DFT results

HSE06+D3 run on GaSF [P3m1] finished: atomic volume = 19.5 Å³/atom
PET-OMat-S (machine-learned potential) run on Sr3Fe2O4F2 [#139] finished: modulus of rigidity (Hill average) = 35.09 GPa, Young's modulus (Voigt–Reuss–Hill average) = 92.04 GPa, C11 = 161.9 GPa, C12 = 60.67 GPa, C13 = 40.88 GPa, C33 = 132.1 GPa
PET-MAD-S 1.6 (machine-learned potential) run on TaW7 [#12] finished: bulk modulus B0 = 222 GPa
DFT (r2SCAN) run on PbCdSn4S6 [P2/m], at 8 GPa finished: cell parameter a = 6.915 angstrom, lattice constant b = 3.961 angstrom, c lattice constant = 9.548 angstrom, density = 6.265 g/cm3, ⟨dNN⟩ = 2.754 angstrom, d_min(S–first shell) = 2.710 angstrom